Simulation summary

Q: What does r2SCAN0 give for cubic elpasolite Cs2NaYF6?
A: The formation energy is -3.67 eV/atom.

Task: estimate the r2SCAN+U+rVV10 result for CoIBr (space group I2_12_12_1).
Answer: highest magnetic moment on any atom 2.56 μB, spontaneous magnetization 0.00 T and energy of the lowest non-ferromagnetic order relative to the ferromagnetic state -28 meV per magnetic atom

Q: What does r2SCAN+rVV10 give for Eu2BrF3 (space group P-3m1)?
A: The volumetric mass density is 6.83 g/cm³, the E_hull (compound itself excluded from the hull) is 41 meV/atom and the cohesive energy per atom is 5.19 eV/atom.

Q: What does r²SCAN give for LiAc2Si2O7 (space group P-42_1m)?
A: The computed band gap Eg is 0.00 eV.

Q: What does r2SCAN+rVV10 give for Cs4Sn3Br12 (space group R-3m)?
A: The cell volume per atom is 36.7 Å3/atom.

Q: What does HSE give for Lu2B4O8(C2O4) (space group P-1)?
A: The computed band gap Eg is 5.42 eV.

Q: What does r2SCAN+rVV10 give for CsBiO2 (space group Pbcm)?
A: The computed band gap Eg is 3.06 eV.

Q: What does r²SCAN give for Mn2Co4SbAs (space group P4/mmm)?
A: The cell volume per atom is 12.6 Å3/atom.